Calculated properties

According to LAK on r2SCAN geometries, a Ga atom (bonded to 4 O; 2.55 Å from the defect) at interstitial H (charge -1; as H on metal; nearest metals Ga at 1.5 Å, Ga at 2.6 Å, Zn at 2.9 Å, Zn at 3.0 Å and Ga at 3.1 Å) in amorphous Ga-Zn-O with Ga:Zn = 1:2 (remark: such values missed their lab check; a learned potential made the glass; usually not the lowest form at this charge; includes a lasting rearrangement of the glass) has a quadrupole coupling C_Q of ⁷¹Ga of 8.0 MHz. At the DD-RSH-CAM level, Ag on Bi's site in rhombohedral Bi2Se3 (R-3m) (remark: a further charge may be stable; this method missed its lab check) shows a highest stable charge of 0.00 e and a lowest stable charge of -2 e. According to DD-PBE0 on HSE06 geometries, the Ga–S complex (Ga(Si)–S(Si)) in c-Si (charge 0, spin 1/2, about C3v symmetry, nucleus: Ga with 3 Si at 2.38 Å and 1 S at 2.59 Å, part of the defect, 4.0 Å from the atom with the most spin) (remark: probably depends on the cell's size) has a net spin on the atom (in its Voronoi cell) of 0.024 electrons. At the LAK on r2SCAN geometries level, an O atom (bonded to 4 Zn; 3.21 Å from the defect) at an O vacancy holding one H (charge +1; as H on metal; the missing O was bonded to 4 Zn; nearest metals Zn at 1.9 Å, Zn at 1.9 Å, Zn at 2.4 Å, Zn at 3.1 Å and Zn at 3.2 Å) in amorphous In-Zn-O with In:Zn = 1:2 (remark: such values missed their lab check; a learned potential made the glass; the sign means little, as η is near 1) shows a quadrupole coupling C_Q of ¹⁷O of -1.94 MHz. According to PBEsol ΔSCF on HSE06 geometries, an O atom (bonded to 2 Si at 1.60 to 1.63 Å with an angle of 154°; 4.2 Å from the defect's centre; 0.3 Å into the amorphous SiO2 from the interface) at a Si vacancy with added 3 H (charge -1; 3.3 Å into the Si from the interface) in a stack of structural model 3 of SiO2 on (001)-oriented Si (remark: atoms' shifts narrowly missed their lab check; one small model of the interface) has a core-level O 1s binding-energy shift (relative to the mean line inside the amorphous SiO2 without the defect) of -1.21 eV, an initial-state part of the O 1s shift (relative to the mean line inside the amorphous SiO2 without the defect) of -0.36 eV and a final-state (screening) part of the O 1s shift (relative to the mean line inside the amorphous SiO2 without the defect) of -0.85 eV. According to r2SCAN with semicore states, an O atom (bonded to 1 In and 2 Ga at 1.85 to 2.12 Å) in a-InGaZnO (In:Ga:Zn = 1:4:1) (sample 3, generated by quenching, no defect introduced) (remark: such values missed their lab check; a learned potential made the glass) has a quadrupole coupling C_Q of ¹⁷O of 5.61 MHz. At the RPBE on r2SCAN geometries level, the Al primary knock-on atom (PKA) in AlSb (No. 216) (E_recoil = 7.57 eV, single run, T = 0 K, N = 144 atoms, CN = 4 (Sb), PKA direction [0.34 0.92 -1], 49° off the PKA→Sb bond vector, impact parameter b = 1.1 Å to Al 4.2 Å ahead) (remark: not checked against measurements) shows a potential energy over the perfect crystal's (at the trajectory's highest frame) of 5.68 eV. According to PBEsol ΔSCF on r2SCAN geometries, an added N atom (bonded to 1 Ti at 1.77 Å and 1 Ta at 1.88 Å with an angle of 169°; 2.0 Å into the amorphous Ta2O5 from the electrode's outer plane) at N on O's site (2.0 Å into the amorphous Ta2O5 from the electrode's outer plane) in a stack of a-Ta2O5 between two TiN(001) contacts (5.2 extra O/nm²) (remark: atoms' shifts narrowly missed their lab check; one small model of the interface) has a core-level N 1s binding energy (from the Fermi level, calibrated to one measured line) of 395.56 eV, a core-level N 1s binding-energy shift (relative to the mean line inside the electrode without the defect) of -1.91 eV, an initial-state part of the N 1s shift (relative to the mean line inside the electrode without the defect) of -2.07 eV and a final-state (screening) part of the N 1s shift (relative to the mean line inside the electrode without the defect) of 0.16 eV. At the HSE06 on r2SCAN geometries level, an O atom (bonded to 3 In and 1 Zn; 2.60 Å from the defect) at interstitial H (charge -1; as H on metal; nearest metals In at 1.7 Å, In at 1.8 Å, In at 2.7 Å, Zn at 3.4 Å and Zn at 3.6 Å) in amorphous In-Zn oxide (In:Zn = 5:1) (remark: such values missed their lab check; a learned potential made the glass; usually not the lowest form at this charge; the sign means little, as η is near 1) shows a quadrupole coupling C_Q of ¹⁷O of 1.94 MHz. According to DD-RSH-CAM, an Ag interstitial defect (Ag(i)) in zircon-type HfSiO4 (remark: a lower state may be missing; the carriers may be the host's own; a further charge may be stable; a charge may not be stable; this method missed its lab check) has a highest stable charge of 3 e. At the PBEsol ΔSCF on r2SCAN geometries level, the Ca–vacancy complex (Ca(Ga)–V(O)) in beta-Ga2O3 (No. 12) (charge +1, on the Ga site with 4 O at 1.84 to 1.87 Å, the O site with 3 Ga at 1.84 to 1.94 Å and the Ga site with 6 O at 1.94 to 2.07 Å, atom: Ca with 5 O at 2.15 to 2.40 Å, part of the defect) (remark: such values missed their lab check, which had only other elements) shows a core-level Ca 2p binding-energy shift (relative to Ca on Ga's site at charge -1) of 1.71 eV. At the r2SCAN+rVV10//rev-vdW-DF2 level, the reaction Ni(CH2CHCH2)(Cp)* + H* → Ni(CH2CHCH2)* + CpH* on Ni/Si-terminated NiSi(010) (axes b < a < c) (remark: the same calculation in rev-vdW-DF2 missed its lab check; the saddle is only one stage's, and another may be higher; DFT didn't follow the whole path) shows an activation barrier from the separately adsorbed reactants of 1.30 eV. According to r²SCAN, the Hf–H complex (Hf(Y)–H(i)) in cubic Y2O3 (charge 0, C1 symmetry, atom: the defect's H, with 4 Y and 6 O as neighbours) has a single-atom (Einstein) wavenumber (stiffest axis, with all other atoms held) of 1158 cm-1, a single-atom (Einstein) wavenumber (middle axis, with all other atoms held) of 1096 cm-1 and a single-atom (Einstein) wavenumber (softest axis, with all other atoms held) of 918 cm-1. According to LAK + Landauer transport, P substituting for Al at the Σ5 (310)[001] symmetric tilt grain boundary in θ-CuAl2 (1.1 at/nm² of solute) (remark: the same calculation in r2SCAN missed its lab check on pure metals' clean boundaries; may include another fault beside the boundary; may not be converged) has a specific resistance added to the clean boundary's of 0.153 fΩ m², a specific resistance of 0.677 fΩ m², a mean electron reflection probability of 38.1 % and a Landauer conductance per area of 0.5632 ×10¹⁵ S/m². At the PBE0-D3(BJ) on r2SCAN+rVV10 geometries level, the reaction Hf-N + H2 → Hf-H + H-N of one molecule with one Hf-N bond in Hf2Si2O5N2 glass (for cleavage of one typical Hf–N bond of length 2.22 Å, Hf center bound to 3 O and 4 N, departing N bound to 4 Hf, angles at N of 94°, 112° and 113° to the bond) (remark: the same calculation in r2SCAN+rVV10 missed its lab check on reaction energies; a learned potential made the glass; other bonds change too; the search is unsure in glasses with a metal; the attacked bond doesn't fully break; includes a lasting rearrangement of the glass) shows a reaction energy (from the free gas and the empty glass, negative if favourable) of 1.26 eV. At the transition-state theory with Eckart tunneling on ωB97M-V//ωB97X-D3(BJ) level, SiH2I2(g) + Si(CH3)3(N(CH3)2)(g) → SiH2IN(CH3)2(g) + SiI(CH3)3(g) (remark: not checked against measurements) shows a log10 of the rate constant in cm³ molecule⁻¹ s⁻¹ (100 °C, high-pressure limit) of -30.2, a log10 of the rate constant in cm³ molecule⁻¹ s⁻¹ (200 °C, high-pressure limit) of -27.4, a log10 of the rate constant in cm³ molecule⁻¹ s⁻¹ (300 °C, high-pressure limit) of -25.6 and a log10 of the rate constant in cm³ molecule⁻¹ s⁻¹ (400 °C, high-pressure limit) of -24.3.